According to r²SCAN+rVV10, SiH2(NEt2)2 adsorbed on α-cristobalite SiO2(101) with 4.9 single silanols per nm² (coverage 0.61 per nm², intact) has a substrate deformation energy E_def,sub of 0.22 eV, an adsorbate contribution to the deformation energy of 0.11 eV, an interaction energy of the deformed adsorbate and surface of -1.37 eV and a dispersion component of the adsorption energy from the nonlocal correlation functional of -0.48 eV.